DFT results

Compound	Symmetry	Functional	Remark	Result
HfFe4Zn2Ge	P4/mmm, tetragonal	DFT-LDA	-	density of states within about 0.2 eV of the Fermi level 1.038 states/eV per atom; spin polarisation near the Fermi level -42.91 %; largest spin moment on one atom 1.270 μB
Ta2MoCo6Al3	P4/mmm	DFT (PBEsol)	-	formation energy -0.38 eV/atom
CoNiP	P4/nmm, tetragonal	MACE-MPA-0 (machine-learned potential)	-	volume 10.9 Å³/atom
Cs2Sc2As2O	I4/mmm	SCAN+rVV10	doubtful: it includes the strain energy of another functional's geometry	formation energy -1.70 eV/atom